B2BeS4 in Pc, no. 7; HSEsol; energy of formation -0.69 eV/atom